When O4 Pb1 Sn1 Sr1 (#63) is calculated with GW (G0W0@r²SCAN), the calculated E<sub>g</sub> is 4.03 eV. We ran r²SCAN-L on Pt1 Ru1 (#221) (same cell size and shape as RuAl) and found that its calculated E<sub>g</sub> is 0.00 eV. We ran TPSS on O1 Se1 Zn2 (#129) and found that its calculated E<sub>g</sub> is 0.26 eV. When tetragonal CHN (at a pressure of 1 GPa) is calculated with DFT-r2SCAN, the calculated E<sub>g</sub> is 7.00 eV. When Cu2 Se2 Sn1 Te1 (#44) (same cell size and shape as Cu<sub>2</sub>SnS<sub>2</sub>Te) is calculated with HISS, the calculated E<sub>g</sub> is 1.11 eV. When SnBiSe3 (R-3) is calculated with HSE06+D3, the calculated E<sub>g</sub> is 0.64 eV. When CH<sub>4</sub>N<sub>2</sub>Se (#129) (at a pressure of 2 GPa) is calculated with M08-SO, the calculated E<sub>g</sub> is 6.81 eV. We ran DFT-HSE06 on Al4 As1 Ga1 Sb4 (#44) (at a pressure of 2 GPa) and found that its calculated E<sub>g</sub> is 1.40 eV. We ran PBEsol+DMFT on Sr2Ni3Ag4 (Fmmm) and found that its calculated E<sub>g</sub> is 0.00 eV. We ran SCAN on L1₂-ordered Pt<sub>3</sub>Ag (uniaxially strained by -0.5% along [110]) and found that its calculated E<sub>g</sub> is 0.00 eV. We ran RS-DDH on Rb2SeCl4Br2 (I4/mmm) (on the lattice of Rb2SCl4Br2) and found that its calculated E<sub>g</sub> is 3.57 eV. We ran rev-vdW-DF2 on Ir1 Sb1 Ta5 V1 (#25) and found that its calculated E<sub>g</sub> is 0.00 eV. We ran DFT-HSE06 on Mg2 O8 Sn3 (#12) (same cell size and shape as Mg<sub>2</sub>Ru<sub>3</sub>O<sub>8</sub>) and found that its calculated E<sub>g</sub> is 4.95 eV. When Nb2W5 (R-3m) is calculated with AM05, the calculated E<sub>g</sub> is 0.00 eV. We ran DFT (LDA) on ordered Ba<sub>0.25</sub>Sr<sub>0.75</sub>O<sub>2</sub> (#25) (+2.25% [001]/[100] shear strain) and found that its calculated E<sub>g</sub> is 2.16 eV. When NiAg7 (I4/mmm) is calculated with DFT-r2SCAN, the calculated E<sub>g</sub> is 0.00 eV.